amorphous InGaZnO4, O atom (bonded to 2 In and 1 Ga; 3.44 Å from the defect) at interstitial H (charge +1; as a hydroxyl; nearest metals Zn at 2.2 Å, Ga at 2.4 Å, In at 2.7 Å, Ga at 2.8 Å and In at 2.9 Å); r2SCAN meta-GGA (remark: such values missed their lab check; a learned potential made the glass); ¹⁷O quadrupole coupling C_Q (eQV_zz/h) 5.89 MHz; asymmetry parameter of the nuclear quadrupole interaction 0.48